Calculated properties

* RuAl (space group Pm-3m), I trapped at a vacancy of Al: PBEsol on rescaled r²SCAN geometries (remark: not checked against measurements; the lowest interstitial has a host atom off its site, which may take a high barrier to reach; the small cell strains the interstitial, raising its energy; the lone vacancy reconstructs, with one Ru atom moved from its own site to a site of Al) log₁₀(N$_{vac}$/N$_{host}$) for a trapped I fraction of 0.5 at T = 100 °C -117.4, log₁₀(N$_{vac}$/N$_{host}$) for a trapped I fraction of 0.5 at T = 400 °C -64.3, log₁₀(N$_{vac}$/N$_{host}$) for a trapped I fraction of 0.5 at T = 800 °C -39.7
* Ni3Si (space group Pm-3m), I trapped at a vacancy of Ni: r²SCAN+rVV10 on rescaled r²SCAN geometries (remark: not checked against measurements; the lowest interstitial has a host atom off its site, which may take a high barrier to reach; the whole cell distorts with the interstitial, so it may depend much on the cell's size; the small cell strains the interstitial, raising its energy) log₁₀(N$_{vac}$/N$_{host}$) for a trapped I fraction of 0.5 at T = 100 °C -61.5, log₁₀(N$_{vac}$/N$_{host}$) for a trapped I fraction of 0.5 at T = 400 °C -33.7, log₁₀(N$_{vac}$/N$_{host}$) for a trapped I fraction of 0.5 at T = 800 °C -20.8